Simulation summary

Formula, Space group, Case, Theory, Volume that one added Cu atom takes up [Å³], Change of the cell's net moment with one Cu atom added [μB]
WMo3, No. 225, Cu_i defect, r2SCAN, 19.1, 0.00